First-principles data

crystal  space group  system  method  remark  result  expt.
Ti2SiMoC4  P3m1  -  DFT (PBEsol)  -  bulk modulus 197 GPa  -
Ra3SrTe4  Cmmm, #65  -  TASK  doubtful  effective mass of electrons 0.40 mₑ  -
GaInZn2  P4/mmm, #123  -  SevenNet-l3i5 (machine-learned potential)  -  E_f 0.10 eV per atom  -
HfSe4W  C2/m, #12  -  r2SCAN+rVV10  -  average distance from the W site to its 6 nearest neighbors 2.570 angstrom  -
Hf3S3Se2Te  R3, #146  -  SCAN+rVV10  -  V/N 24.7 Å^3/atom  -
NiV  Cmmm, #65  -  hybrid DFT (HSE06)  doubtful: it relaxed to a cell whose proportions differ from the given one's by over 8%  computed band gap Eg 0.00 eV  -
AlNTi2 MAX phase  -  under +3.38% shear between [0001] and [11-20]  optB88-vdW  -  computed band gap Eg 0.00 eV  unstrained AlNTi2 (MAX phase, P63/mmc): band gap = 0 eV (a metal, no gap)
H4PbNCl3  R3  +3.38% shear strain between [1-100] and [0001]  hybrid DFT (HSE06)  -  computed lowest direct bandgap 3.770 eV  -